{"compound": "LaGa6Pd", "space_group": "P4/mmm", "method": "r2SCAN+SOC", "computed E_gap [eV]": 0.00}
{"compound": "CdCN2", "space_group": "R-3m", "method": "optB86b-vdW", "computed E_gap [eV]": 2.27}
{"compound": "barium copper silver oxide Ba₂Cu₃AgO₄", "space_group": "C2/m, monoclinic", "method": "r2SCAN+rVV10", "computed min. direct gap [eV]": 1.868}
{"compound": "AuBa₂FO₂", "space_group": "R3̄m, rhombohedral", "method": "DFT (r2SCAN)", "average electron effective mass [m_0]": 0.73}